We ran PBEsol on Hf2IrRhAs2 (space group P-4m2) and found that its Debye temperature from elastic constants is 286.2 K.